Calculated properties

The point defect Pb_Ga in tetragonal ordered GaAs0.75Sb0.25 (I-42m, #121) (1-in-20 replacement) was studied in DFT (r2SCAN), where its energy of substitution equals 1.74 eV.
the orthorhombic BeZnTe2(010) surface (Pmc2_1, #26) (14.3-Å-thick slab) was studied in DFT-PBEsol, where its specific surface energy equals 0.36 J m-2.
Within DFT (r2SCAN), the point defect Sb_Ti in orthorhombic CaTi2O4 (Cmcm, #63) (1-in-12 replacement) is found to have an a of 3.081 angstrom, a cell parameter along the b axis of 9.841 angstrom, a c-axis length of 10.19 angstrom, a mean dopant–neighbour distance over the 6 closest atoms of 2.272 angstrom and a volume change per atom of 3.294 %.
The point defect Pd_Cu in tetragonal Hf4CuP (P4/mcc, #124) (1-in-4 replacement) was studied in DFT-PBEsol, where its energy of substitution equals -1.01 eV.
The point defect V_Cr⁰ (site 2 of 2) in trigonal MoCrC2 (P-3m1, #164) (32-site supercell) was studied in DFT (r2SCAN), where its DOS near EF (about ±0.4 eV) equals 0.515 states/eV per atom.
The point defect V_Te⁰ (site 2 of 2) in a sheet of SiTe2 (silicon ditelluride) (24-site supercell) was studied in DFT-PBEsol (remark: doubtful: it relaxed to a cell whose proportions differ from the given one's by over 8%), where its E_vac − E_CBM equals 3.85 eV.
Within MS-B86bl, Ru substituting for Ni in IrCoNiAl3 (P3m1) (1 in 6) (remark: doubtful) is found to have a net spin magnetization integrated over the cell of 6.427 Bohr magnetons.
monoclinic V2Co3Ni (C2, #5) was studied in MACE-MPA-0 (machine-learned potential), where its shear sound speed (polycrystalline) equals 3.047 km/s and its Debye temperature ΘD from the average sound velocity equals 453.3 K.
Within DFT-PBEsol, the point defect Ta_Hf in trigonal Hf3AuCu2Zn3 (P31m, #157) (1-in-9 replacement) is found to have a DOS near EF (about ±0.4 eV) of 0.571 states/eV per atom.
monoclinic Li2AgAsSeS3 (Cm, #8) was studied in DFT-PBEsol, where its enthalpy of formation equals -0.55 eV atom⁻¹.
the trigonal WCo4Al(10-10) surface (P-3m1, #164) (8.0-Å-thick slab) was studied in WC (remark: doubtful: it includes the strain energy of another functional's geometry), where its specific surface energy equals 2.79 J m-2.
The (100) surface of WP2 (Cmc21) (4.7 Å film) was studied in DFT (r2SCAN), where its vacuum work function equals 4.62 eV.
Within r2SCAN+rVV10, tetragonal LiSr2RuO6 (I4/m, #87) is found to have a net magnetization of 0.10 Bohr magnetons per atom.
Within hybrid DFT (HSE06), the orthorhombic Nb2Pt3(001) surface (Immm, #71) (21.2-Å-thick slab) is found to have a calculated electronic band gap of 0.00 eV.
Within OFR2, the point defect Ca_i⁰ in rhombohedral Ca2Ir3O8 (R-3m, #166) (26-site supercell) (remark: doubtful: the average over energy may be far from the value at the Fermi level itself, and can even change the other way) is found to have a DOS near EF (about ±0.4 eV) of 0.395 states/eV per atom.
Within optPBE-vdW, hexagonal Fe3AlSi2 (P6/mmm, #191) is found to have a net magnetization of 0.66 Bohr magnetons per atom.
Within r2SCAN+D3(BJ)-ATM, the orthorhombic RbAu2PSe4(010) surface (I222, #23) (12.0-Å-thick slab) is found to have a specific surface energy of 0.20 J m-2.
Within hybrid DFT (HSE06), the (010) surface of Bi3InSe6 (P21/m) (4.1 Å film) is found to have a valence band maximum below the vacuum level of 6.06 eV.
The point defect V_S⁰ (site 8 of 8) in trigonal ordered Mg0.25Hg0.125Zn0.625S (P3m1, #156) (supercell size: 64 atoms, reference: pure elements) was studied in vdW-DF (remark: doubtful: it includes the strain energy of another functional's geometry), where its E_f equals 3.81 eV.
Hg2Zn2S3Se (Cm) was studied in Stillinger-Weber (force field), where its volume per atom equals 23.2 A^3/atom.
MnCu5Ge2 (Amm2) was studied in SevenNet-0 (machine-learned potential) (remark: not the ground state), where its volume per atom equals 12.9 A^3/atom.
The point defect V_Mo⁰ (site 1 of 3) in triclinic TiMo6CrN8 (P-1, #2) (32-site supercell) was studied in v2-sregTM, where its DOS near EF (about ±0.4 eV) equals 0.394 states/eV per atom, its spin polarization near EF equals -11.96 %, its net spin magnetization integrated over the cell equals 3.956 Bohr magnetons and its highest spin moment of any atom equals 2.245 Bohr magnetons.
Within hybrid DFT (HSE06), monoclinic Te3SeO8 (C2, #5) is found to have a calculated electronic band gap of 4.05 eV.
Within MACE-MPA-0+D3(BJ) (machine-learned potential), rhombohedral BaSb2B2O7 (R32, #155) is found to have a C44 of 24.98 GPa, a Voigt-Reuss-Hill Poisson ratio ν_VRH of 0.327, a polycrystalline longitudinal sound velocity of 4.853 km/s, a shear sound speed (polycrystalline) of 2.462 km/s and a Debye temperature ΘD from the average sound velocity of 341.6 K.